First-principles data

compound & system & theory & principal ¹⁷O hyperfine value (smallest in size) [MHz] & principal ¹⁷O hyperfine value (middle in size) [MHz] & principal ¹⁷O hyperfine value (largest in size) [MHz] & core-polarization part of the isotropic ¹⁷O hyperfine coupling [MHz] \\
\hline
baddeleyite-type hafnium oxide & (V_O–La_Hf) defect complex, charge -2, spin 1/2, on the O site with 3 Hf at a mean 2.08 Å, about C1 symmetry, nucleus: O with 3 Hf at 2.05 to 2.10 Å, 3.7 Å from the atom with the most spin & HSE06 & -16.6 & -17.1 & -28.6 & 2.69 \\